{"formula": "AlNi", "sg": "Pm3̄m, no. 221", "case": "randomly distributed C interstitials, defect-to-lattice-site ratio 6.1:100, initialized at the site selected by a machine-learned force field", "xc": "PBEsol", "remark": "the interstitials may not be on their most stable site; many interstitials left their starting site", "typical spacing from one carbon atom to the closest other carbon atom [Å]": 3.41, "typical nearest-neighbor distance from C to Al [Å]": 2.03, "typical nearest-neighbor distance from C to Ni [Å]": 1.83, "typical spacing from one aluminum atom to the closest other aluminum atom [Å]": 2.80, "typical nearest-neighbor distance from Al to Ni [Å]": 2.42, "typical spacing from one nickel atom to the closest other nickel atom [Å]": 2.74}
{"formula": "amorphous Ru80C20", "case": "melt-quenched", "xc": "PBEsol", "remark": "not fully relaxed; a learned potential made the glass", "typical nearest-neighbor distance rNN among C atoms [Å]": 3.00, "typical distance from C to its nearest Ru neighbor [Å]": 2.00, "typical nearest-neighbor distance rNN among Ru atoms [Å]": 2.55}
{"formula": "Rh", "sg": "Fm-3m", "case": "randomly placed interstitial C atoms, 2.9 per 100 lattice sites", "xc": "PBEsol", "typical spacing from one carbon atom to the closest other carbon atom [Å]": 4.59, "typical nearest-neighbor distance from C to Rh [Å]": 1.98, "typical spacing from one rhodium atom to the closest other rhodium atom [Å]": 2.63}
{"formula": "amorphous Ru₄₅Ta₃₀C₂₅ (a-Ru₄₅Ta₃₀C₂₅)", "case": "structure obtained by quenching the liquid", "xc": "PBEsol", "remark": "a learned potential made the glass", "typical nearest-neighbor distance rNN among C atoms [Å]": 3.03, "typical distance from C to its nearest Ta neighbor [Å]": 2.16, "typical distance from C to its nearest Ru neighbor [Å]": 2.02, "typical nearest-neighbor distance rNN among Ta atoms [Å]": 2.95, "typical distance from Ta to its nearest Ru neighbor [Å]": 2.60, "typical nearest-neighbor distance rNN among Ru atoms [Å]": 2.62}
{"formula": "NiSi", "sg": "Pnma, no. 62", "case": "randomly distributed C interstitials, c = 3.1/100 per lattice site, initialized at the position found in a DFT site search", "xc": "PBEsol", "remark": "the interstitials may not be on their most stable site", "typical spacing from one carbon atom to the closest other carbon atom [Å]": 3.97, "typical nearest-neighbor distance from C to Ni [Å]": 1.92, "typical nearest-neighbor distance from C to Si [Å]": 1.83, "typical spacing from one nickel atom to the closest other nickel atom [Å]": 2.61, "typical nearest-neighbor distance from Ni to Si [Å]": 2.27, "typical spacing from one silicon atom to the closest other silicon atom [Å]": 2.64}